DFT results

We ran optB88-vdW//r2SCAN+rVV10 on trichloro(cyclopentadienyl)hafnium adsorbed on clean (0001) surface of ruthenium (simulation cell cross-section 1.01 nm²) (remark: not checked against measurements; the adsorbed molecule has a nearly broken bond) and found that its adsorption energy of the intact molecule, negative when bound is -2.87 eV.

When H2O adsorbed on a full inhibitor layer of butanethiol (bound by BuSH + OH* → C4H9S* + H2O; 4.1 per nm²) on native oxide of tungsten, modeled as amorphous WO₃ with 4.1 OH per nm² (simulation cell cross-section 1.46 nm²) is calculated with optB88-vdW//r2SCAN+rVV10 (remark: r2SCAN+rVV10 missed its lab check on layers' densities and losses; one patch of a glass that a learned potential made), the adsorption energy of the intact molecule, negative when bound is -0.55 eV.

We ran optB88-vdW//r2SCAN+rVV10 on MoO2Cl2 adsorbed on a full inhibitor layer of phenol (bound by phenol → C6H5O* + H*; 1.7 per nm²), less one molecule per cell, on amorphous Si₃N₄ with surface densities of 4.3 NH₂ and 4.3 NH per nm² (simulation cell cross-section 1.16 nm²) (remark: not checked against measurements; one patch of a glass that a learned potential made; the slab has a lower form) and found that its adsorption energy of the intact molecule, negative when bound is -1.48 eV.

We ran rev-vdW-DF2//r2SCAN+rVV10 on tetrakis(dimethylamido)zirconium adsorbed on a full inhibitor layer of butanethiol (bound by BuSH → C4H9* + S* + ½ H2; 2.7 per nm²) on clean (110) surface of tungsten (simulation cell cross-section 1.48 nm²) (remark: not checked against measurements) and found that its adsorption energy of the intact molecule, negative when bound is -0.52 eV.

When diethyl sulfide adsorbed on amorphous SiO2 with 4.1 OH per nm² (1.45 nm² cell) is calculated with optB88-vdW//r2SCAN+rVV10 (remark: not checked against measurements; one patch of a glass that a learned potential made; the slab has a lower form), the adsorption energy of the intact molecule, negative when bound is -1.18 eV.

When Mo(CO)6 adsorbed on a full inhibitor layer of pyridine (bound by pyridine → pyridine*; 0.9 per nm²) on amorphous Al2O3 with 7.2 OH per nm² (1.11 nm² cell) is calculated with HSE06-D3(BJ)//r2SCAN+rVV10 (remark: not checked against measurements; one patch of a glass that a learned potential made; the slab has a lower form), the adsorption energy of the intact molecule, negative when bound is -0.99 eV.

When MoCl5 adsorbed on a full inhibitor layer of CF3COOH (bound by CF3COOH → C2O2F3* + ½ H2; 5.6 per nm²), less one molecule per cell, on TiN (100), bare (simulation cell cross-section 1.78 nm²) is calculated with rev-vdW-DF2//r2SCAN+rVV10 (remark: not checked against measurements), the adsorption energy of the intact molecule, negative when bound is -0.35 eV.

When tricarbonyl(trimethylenemethane)ruthenium adsorbed on a full inhibitor layer of aniline (bound by aniline + OH* → C6H6N* + H2O; 4.2 per nm²), less one molecule per cell, on amorphous HfO2 with 6.7 OH per nm² (1.19 nm² cell) is calculated with HSE06-D3(BJ)//r2SCAN+rVV10 (remark: not checked against measurements; one patch of a glass that a learned potential made), the adsorption energy of the intact molecule, negative when bound is -0.54 eV.

When SiH3Cl adsorbed on Cl-terminated Si(100)-(2×1), one Cl per surface dimer atom (simulation cell cross-section 1.18 nm²) is calculated with r2SCAN+rVV10 (remark: not checked against measurements), the adsorption energy of the intact molecule, negative when bound is -0.20 eV.

We ran r2SCAN+rVV10 on bis(ethylcyclopentadienyl)ruthenium adsorbed on bare WC(0001), ending in W (simulation cell cross-section 0.88 nm²) (remark: not checked against measurements; crowded by its periodic images; the adsorbed molecule has a nearly broken bond) and found that its adsorption energy of the intact molecule, negative when bound is -3.23 eV.

We ran r2SCAN+rVV10 on bis(diethylamino)silane adsorbed on clean (110) surface of molybdenum (simulation cell cross-section 1.12 nm²) (remark: crowded by its periodic images) and found that its adsorption energy of the intact molecule, negative when bound is -3.65 eV.

We ran optB88-vdW//r2SCAN+rVV10 on dichlorobis(cyclopentadienyl)hafnium adsorbed on Cu2O(100) with 5.6 bridging OH per nm² (a model of copper's native oxide) (1.43 nm² cell) (remark: not checked against measurements) and found that its adsorption energy of the intact molecule, negative when bound is -1.19 eV.